DFT results

With HSE06 on r2SCAN geometries, we obtain for a Zn atom (bonded to 4 O at 1.96 to 2.00 Å) in InGaZnO4 (amorphous, quench rate = 3 K/ps) (pristine structure from quench run 1) (remark: such values missed their lab check; a learned potential made the glass) a ⁶⁷Zn C_Q of 16.9 MHz.